DFT results

compound & symmetry & system & method & remark & result \\
\hline
MgV$_{2}$F$_{6}$ & C2/m & - & HISS & not the ground state & total magnetic moment per atom 0.67 μ_B/atom \\
CsCu$_{2}$BiCl$_{6}$ & R$\bar{3}$ & under 1.5 GPa & r²SCAN & - & average volume per atom 30.9 Å³/atom \\
Nb$_{10}$GaGe & C2/m & - & PET-MAD-S 1.6 (machine-learned potential) & - & E$_{f}$ -0.16 eV atom⁻¹ \\
CuRh3 & P4/mmm & on the lattice of IrRh3 & PBEsol & - & phonon-limited basal-plane resistivity at room temperature 6.412 micro-ohm cm; phonon-induced electrical resistivity in the c direction at room temperature 8.159 micro-ohm cm; electron-phonon interaction constant lambda 0.228; mean free path of electrons at room temperature 9.556 nm \\
Fe$_{2}$Co & Fd$\bar{3}$m & - & PET-OMat-S (machine-learned potential) & without LO-TO splitting & ω$_{max}$(Γ) 439 1/cm \\
In$_{6}$NP$_{4}$As & R3 & (0001) in-plane biaxial strain of -2% & r²SCAN & - & average volume per atom 23.4 Å³/atom \\
beta-Mg$_{2}$Si & - & -1% [111] uniaxial strain & r²SCAN & - & E(ε) − E(0) 0.800 meV/atom; σ$_{uniaxial}$ (tensile > 0) -1.223 GPa \\
Al$_{2}$Cu$_{2}$S$_{2}$TeSe & Cm & - & PBEsol & without LO-TO splitting & ω$_{max}$(Γ) 382 1/cm \\
RuNi3Si8 & Pm-3m & +2.4% biaxial strain in the (001) plane & MACE-MPA-0 (machine-learned potential) & - & average volume per atom 14.1 Å³/atom \\
Na$_{2}$LiInBr$_{2}$Cl$_{4}$ & P1 & - & HSE06 & - & calculated minimum direct band gap 4.663 eV \\
Al4NSb3 & I-42m & +4.5% uniaxial strain along [110] & HSE06 & - & average volume per atom 23.1 Å³/atom \\
WF$_{5}$ & C2/c & - & rVV10 & - & calculated E$_{gap}$ 0.00 eV \\